{"formula": "TiCuAl3", "sg": "I4mm", "xc": "hybrid DFT (HSE06)", "B_0 [GPa]": 110}
{"formula": "Ca2ZnO3", "sg": "C2/m", "xc": "MACE-MPA-0 (machine-learned potential)", "B_0 [GPa]": 118}